DFT results

Compound; Symmetry; System; Method; Result
TaNbC2; P-3m1; (10-10) surface, 10.8 Å film; DFT-PBEsol; γ_surf 2.25 J/m2
PbSnSTe(11-20) slab; #160; 8.6 Å film; DFT-PBEsol; ionization potential (IP) 4.54 eV
Mg3Zn2CdO6 (magnesium zinc cadmium oxide); #157; (10-10) surface, 14.9 Å film; DFT-PBEsol; EA 4.32 eV
MgHf2O5 (magnesium hafnium oxide); #63; -; DFT-PBE; wavenumber of the lowest-lying optical phonon at the Brillouin zone centre (negative if imaginary) 63.53 1/cm